DFT results

Task: estimate the SevenNet-0 (machine-learned potential) result for Sc4Cu3AgO8 in Imm2.
Answer: maximum phonon frequency at Γ (simulation cell) 679.5 cm-1 and energy of mixing ΔE$_{mix}$ (reference states: ScCuO$_{2}$ and ScAgO$_{2}$, both in space group P63/mmc) 7.601 meV atom⁻¹

Task: estimate the WC result for the (110) Al2 La3 Mg1 surface in P4/mmm (7.9 Å thick film).
Answer: average DOS within approximately ±0.2 eV of the Fermi level 1.076 states/eV per atom

Q: What does hybrid DFT (HSE06) give for Ni2 Se1 Te2 in P$\bar{1}$?
A: The average DOS within approximately ±0.2 eV of the Fermi level is 0.424 states/eV per atom.

Q: What does hybrid DFT (HSE06) give for the (110) Ag1 Al1 Hf1 Pd1 surface in F$\bar{4}$3m (6.8 Å thick film) (remark: doubtful: it includes the strain energy of another functional's geometry)?
A: The specific surface energy is 1.49 J/m^2.

Q: What does HSE12 give for $\mathrm{Vac_{Ge}}^{0}$ in Ge1 Mo1 O4 in I4$_{1}$md (24 atoms per supercell)?
A: The net magnetic moment of the simulation cell (spin only) is 4 μB and the largest local magnetic moment (spin contribution) is 1.250 μB.

Task: estimate the r2SCAN+D4 result for the (110) H1 Li1 Te1 surface in Pmc2$_{1}$ (11.2 Å thick film).
Answer: CBM depth below vacuum 2.55 eV

Task: estimate the DFT (r2SCAN) result for $\mathrm{Ag_{Cd}}$ in Cd2 Mg1 O3 in Cmc2$_{1}$ (site fraction 1/12).
Answer: net magnetic moment of the simulation cell (spin only) 1 μB and largest local magnetic moment (spin contribution) 0.386 μB

Task: estimate the DFT (r2SCAN) result for the (110) surface of CaY4Rh5 in P4/mmm (4.8 Å film).
Answer: average nearest-neighbour interatomic distance 2.717 Å, distance between the top and bottom atomic planes of the slab 2.686 Å and minimum nearest-neighbour distance 2.619 Å

Task: estimate the DFT (PBEsol) result for the (110) Cr1 P2 Ru1 surface in Pmc2$_{1}$ (8.1 Å thick film) (remark: doubtful).
Answer: average DOS within approximately ±0.2 eV of the Fermi level 0.650 states/eV per atom, spin polarisation of the electronic states near the Fermi level 8.80 % and largest local magnetic moment (spin contribution) 1.597 μB

Task: estimate the HISS+SOC result for the (100) Ba1 Ge1 Li2 O4 surface in I$\bar{4}$2m (8.1 Å thick film).
Answer: theoretical E$_{g}$ (direct) 5.161 eV

Q: What does hybrid DFT (HSE06) give for the (110) P1 Pd2 surface in Fm$\bar{3}$m (10.0 Å thick film)?
A: The electron work function is 4.73 eV.

Q: What does DFT (r2SCAN) give for the (10$\bar{1}$0) Al1 Cu2 Hf1 surface in P6$_{3}$/mmc (7.2 Å thick film)?
A: The average DOS within approximately ±0.2 eV of the Fermi level is 0.480 states/eV per atom.

Task: estimate the DFT (r2SCAN) result for $\mathrm{Si_{Cd}}$ in Cd2 O4 Sn1 in Pbam (site fraction 1/8) (remark: doubtful: the moment doesn't fit the electron count, so bands are partly filled on this k-mesh).
Answer: net magnetic moment of the simulation cell (spin only) 0.875 μB and largest local magnetic moment (spin contribution) 0.134 μB

Task: estimate the hybrid DFT (HSE06) result for the (010) Co1 Ni3 Pd1 surface in Cm (5.1 Å thick film).
Answer: theoretical band-gap energy 0.00 eV

Q: What does hybrid DFT (HSE06) give for the (10$\bar{1}$0) Hf6 Ti2 Zr1 surface in P6/mmm (4.2 Å thick film)?
A: The theoretical band-gap energy is 0.00 eV.

Task: estimate the r2SCAN+SOC result for Al1 Ni2 Ti1 in P6$_{3}$/mmc.
Answer: average DOS within approximately ±0.4 eV of the Fermi level 0.635 states/eV per atom

Task: estimate the GAM result for $\mathrm{Vac_{C}}^{0}$ (site 2 of 2) in a sheet of B2 C8 N8 Zn1 (19 atoms per supercell).
Answer: net magnetic moment of the simulation cell (spin only) 2 μB and largest local magnetic moment (spin contribution) 1.296 μB

Task: estimate the DFT (r2SCAN) result for As5 Ga4 In6 P3 Sb2 in Cm.
Answer: crystal density 5.239 g cm⁻³, average nearest-neighbour interatomic distance 2.528 Å, lattice parameter a 34.74 Å, b-axis length 4.220 Å, cell parameter along the c axis 7.278 Å and β (conventional cell) 94.13 deg

Task: estimate the DFT (PBEsol) result for ordered KI$_{0.5}$Br$_{1.5}$ in C2/m (remark: doubtful).
Answer: harmonic average of the effective mass of holes over crystal directions 2.517 mₑ

Task: estimate the HSEsol result for a neutral Se vacancy (next to 2 Te) in BaTeSe in Imm2 (36-atom cell).
Answer: average DOS within approximately ±0.4 eV of the Fermi level 0.131 states/eV per atom

Q: What does rSCAN give for Au4 Cu1 Ga3 La2 in P$\bar{4}$m2?
A: The average DOS within approximately ±0.4 eV of the Fermi level is 0.521 states/eV per atom.

Q: What does PBEsol+DMFT give for Re substituting for Mo in ZrWMo2S8 in P-6m2 (1 in 6)?
A: The maximum long-time d-shell magnetic moment in the paramagnetic phase is 0.126 μB and the largest instantaneous d-shell magnetic moment is 1.739 μB.

Q: What does hybrid DFT (HSE06) give for the (11-20) surface of CoNi2InSb in P-6m2 (8.2 Å film)?
A: The average DOS within approximately ±0.2 eV of the Fermi level is 0.283 states/eV per atom, the spin polarisation of the electronic states near the Fermi level is 35.53 % and the largest local magnetic moment (spin contribution) is 1.863 μB.

Q: What does r2SCAN+D3(BJ) give for $\mathrm{Te_{Se}}$ (next to 1 Hf and 2 Ta) in Hf2 Se8 Ta1 Ti1 in C2/m (site fraction 1/24)?
A: The substitution energy E$_{sub}$ is 0.83 eV.

Task: estimate the DFT (r2SCAN) result for the (10-10) surface of CaCu2Si in R-3m (4.7 Å film).
Answer: specific surface energy 1.21 J/m^2

Task: estimate the hybrid DFT (HSE06) result for Ga3 In1 O8 Sr2 in R$\bar{3}$m.
Answer: G$_{Hill}$ 33.45 GPa, VRH-averaged elastic modulus E 93.26 GPa, energy of mixing ΔE$_{mix}$ (reference states: SrIn$_{2}$O$_{4}$ and SrGa$_{2}$O$_{4}$, both in space group Fd$\bar{3}$m) 6.022 meV atom⁻¹, Poisson's ratio (Voigt–Reuss–Hill average) 0.394, polycrystalline longitudinal sound velocity 5.802 km s⁻¹ and speed of sound (shear waves, polycrystal) 2.426 km s⁻¹

Q: What does DFT (r2SCAN) give for Ag substituting for Pt (site 3 of 4) in Mg2RuPt9 in P4/mmm (1 in 18)?
A: The lattice parameter a is 3.916 Å, the cell parameter along the c axis is 11.85 Å, the doped-site bond distance d$_{avg}$, averaged over the 12 nearest neighbours is 2.802 Å and the relative variation of the volume per atom is 0.638 %.

Q: What does DFT (r2SCAN) give for $\mathrm{Vac_{Sb}}^{0}$ (site 3 of 5) in Al1 Ga5 P1 Sb5 in P1 (24 atoms per supercell)?
A: The average outward breathing displacement of the defect's nearest neighbours is -0.289 Å and the largest displacement magnitude among host-lattice atoms is 0.930 Å.

Q: What does hybrid DFT (HSE06) give for the (100) surface of La2ScGe2 in P4/mbm (11.2 Å film)?
A: The average DOS within approximately ±0.2 eV of the Fermi level is 0.538 states/eV per atom.

Task: estimate the DD-RSH-CAM result for $\mathrm{I_{Te}}$ (next to 6 Li and 3 Na) in Li1 Na1 Te1 in P$\bar{6}$2m (site fraction 1/9) (remark: doubtful).
Answer: net magnetic moment of the simulation cell (spin only) 1 μB

Q: What does DFT (r2SCAN) give for the (110) Al5 Cu2 Ni2 Ru1 surface in P4/mmm (8.4 Å thick film)?
A: The electron work function is 4.80 eV.

Q: What does PET-OMat-S (machine-learned potential) give for $\mathrm{Vac_{Cl}}^{0}$ in Br2 Cl2 Mn1 in P$\bar{1}$ (30-atom simulation cell, with respect to the elemental phases) (remark: doubtful: it includes the strain energy of another functional's geometry)?
A: The E$_{f}$ is 1.21 eV.